Calculated properties

r2SCAN+rVV10 run on MoF6 on bare tetragonal rutile TiO2(110), coverage 0.87 per nm², intact (remark: the gap nearly closes, so it's sensitive to the cell and method; at best metastable, as a reacted form is lower in r2SCAN+rVV10) finished: surface deformation energy = 0.06 eV, E_def(adsorbate) = 0.07 eV, adsorbate-slab interaction energy, excluding deformation energies = -0.97 eV, adsorption energy contribution from nonlocal vdW correlation = -0.37 eV
r2SCAN+rVV10 run on AlMe2(OiPr) adsorbed on amorphous SiO2 with 4.1 OH per nm², coverage 0.69 per nm², intact (remark: one small patch, and a learned potential made the glass; the surface is metastable, as it has a lower form; at best metastable, as a reacted form is lower in r2SCAN+rVV10) finished: surface deformation energy = 2.90 eV, E_def(adsorbate) = 1.19 eV, adsorbate-slab interaction energy, excluding deformation energies = -5.97 eV, adsorption energy contribution from nonlocal vdW correlation = -0.45 eV
r2SCAN+rVV10 run on SiMe3Cl adsorbed on β-Si3N4(0001) with 6.0 NH2 and 6.0 NH per nm², coverage 0.67 per nm², intact finished: surface deformation energy = 0.01 eV, E_def(adsorbate) = 0.01 eV, adsorbate-slab interaction energy, excluding deformation energies = -0.46 eV, adsorption energy contribution from nonlocal vdW correlation = -0.26 eV
r2SCAN+rVV10 run on aniline adsorbed on Ge(100)-(2×1), with one H on each dimer atom, coverage 0.78 per nm², intact finished: surface deformation energy = 0.01 eV, E_def(adsorbate) = 0.00 eV, adsorbate-slab interaction energy, excluding deformation energies = -0.40 eV, adsorption energy contribution from nonlocal vdW correlation = -0.27 eV